First-principles data

crystal & symmetry & method & bulk modulus K [GPa] \\
\hline
triclinic Tl$_{3}$SiTe$_{3}$ & P$\bar{1}$ & r²SCAN & 15 \\